crystal, case, functional, remark, segregation energy from an interstitial site in bulk RuAl (negative if bound) (most stable site) [eV]
N interstitial at the Σ3 (112)[1-10] symmetric tilt grain boundary in CsCl-type RuAl, 1 solute atom per 0.87 nm², DFT (r2SCAN), not checked against measurements; the host has moments that may be an artifact, -1.01
interstitial B at the coincidence interface of RuAl(110) with Ti-terminated TiN(111), "one solute per 1.64 nm² of interface, lattice-matched at 13:21 surface cells with a 11.3° twist, mismatch strain of 1.7% and -1.2% taken up by TiN", DFT (PBEsol), "not checked against measurements; an idealized interface, with no sites tried inside the TiN", -1.06